First-principles data

r2SCAN+SOC run on Ag7Cu3 (P4/mmm), (101) surface, 8.5 Å film (remark: doubtful: it includes the strain energy of another functional's geometry) finished: surface energy = 1.26 J/m2
HSE06 run on La5Ir2Zn5 (C2/m), (100) surface, 17.2 Å film (remark: doubtful: it includes the strain energy of another functional's geometry) finished: surface energy = 0.90 J/m2
PBEsol run on LaNi2Si2 (P4/nmm, #129), (100) surface, film 6.1 angstroms in thickness finished: surface energy = 1.59 J/m2
PBEsol run on Hf5CoZn4 (P4/mmm, #123), (110) surface, film 4.6 angstroms in thickness finished: surface energy = 1.94 J/m2
r2SCAN run on CsSrBiBr6 (P312, #149), (11-20) surface, film 15.3 angstroms in thickness finished: surface energy = 0.16 J/m2
HSE12s run on Y5Cu4Ga (P4/mmm, #123), (110) surface, film 4.9 angstroms in thickness (remark: doubtful: it includes the strain energy of another functional's geometry) finished: surface energy = 1.12 J/m2
PBEsol run on YbH2O2Cl (P21/m, #11), (010) surface, film 3.5 angstroms in thickness finished: surface energy = 0.35 J/m2
HSE06 run on HfAu5 (C2/m, #12), (110) surface, film 14.4 angstroms in thickness (remark: doubtful: it includes the strain energy of another functional's geometry) finished: surface energy = 1.28 J/m2
MS2 run on CsZnI3 (C2/m, #12), (110) surface, film 8.2 angstroms in thickness (remark: doubtful: it includes the strain energy of another functional's geometry) finished: surface energy = 0.08 J/m2
r2SCAN+D3(BJ) run on CaHfO3 (R-3, #148), (0001) surface, film 10.1 angstroms in thickness finished: surface energy = 1.17 J/m2
HSE06 run on CsLaSTe (R3m), (11-20) surface, 6.7 Å film finished: surface energy = 0.46 J/m2
r2SCAN run on Sr2Zn3 (Cmce, #64), (110) surface, film 7.4 angstroms in thickness finished: surface energy = 0.63 J/m2